First-principles data

MgHg2Se2Te (space group Imm2) / DFT-PBEsol (remark: doubtful) / Tr(κ_L)/3 at 300 K: 0.979 W/m-K / Tr(κ_L)/3 at 300 K with zero isotopic mass variance: 0.982 W/m-K